First-principles data

PET-MAD corrected by r2SCAN, by classical dynamics gives the copper selenide Cu<sub>7</sub>Se<sub>4</sub> (space group R-3m) an Arrhenius activation energy of copper diffusivity in the pristine bulk crystal from MD simulations using a DFT-corrected machine-learning potential of 0.21 eV and a logarithm of the copper tracer diffusion coefficient D* (or its upper limit) in the pristine crystal at 600 K of -5.13 log₁₀ of cm²/s.
PET-MAD corrected by r2SCAN, by classical dynamics gives Cu2Se (space group P4212) (element: Cu, temperature: 600, vacancies: 0) an Arrhenius activation energy of copper diffusivity in the pristine bulk crystal from MD simulations using a DFT-corrected machine-learning potential of 0.24 eV.